First-principles data

With LAK on r²SCAN geometries, we obtain for heavily doped BP (F-43m) with 1.56% substitution of P by S ([S] = 6.7×10²⁰ cm⁻³) (neutral dopants in a periodic supercell, undoped r2SCAN lattice parameters, without SOC) (remark: the same calculation in HSE06 missed its lab check) an optical mass m_opt of the unperturbed host bands filled to the same electron concentration of 0.378 mₑ and a ħω_p (unscreened, undoped host in the RBA, equal electron density) of 1.56 eV.
Calculations on InAlP2(P-4m2):Te_P 3.12%, 6.8×10²⁰ cm⁻³ (long-range-ordered alloy, regularly spaced neutral dopants, constrained to the pristine r2SCAN cell, no SO coupling) with r²SCAN (remark: the same calculation in HSE06 missed its lab check) yield an optical mass m_opt of the unperturbed host bands filled to the same electron concentration of 0.429 mₑ and a ħω_p (unscreened, undoped host in the RBA, equal electron density) of 1.48 eV.
With r²SCAN, we obtain for sulfur-doped cubic BN (space group F-43m), 1.56% N-site substitution, 1.3×10²¹ cm⁻³ (neutral dopants in a periodic supercell, undoped r2SCAN lattice parameters, without SOC) (remark: the same calculation in HSE06 missed its lab check) an optical mass m_opt of the unperturbed host bands filled to the same electron concentration of 0.417 mₑ and a ħω_p (unscreened, undoped host in the RBA, equal electron density) of 2.10 eV.
Calculations on InAlP2 (P-4m2) with Cd on 6.25% of the In sites (6.8×10²⁰ cm⁻³) (ordered alloy, periodic array of neutral dopants, at the undoped r2SCAN lattice, no spin-orbit coupling) with TASK on r²SCAN geometries (remark: the same calculation in HSE06 missed its lab check) yield an optical effective mass m*_opt of the dopant-free host with as many holes and a uniform neutralizing background of 0.651 mₑ and an unscreened plasma energy of the pristine host with as many holes and a uniform compensating background charge of 1.20 eV.